Calculated properties

DFT-r2SCAN predicts that ordered RbNa$_{0.25}$Li$_{0.75}$O in P$\bar{4}$2m has a magnetic moment of 0.0 μB per atom.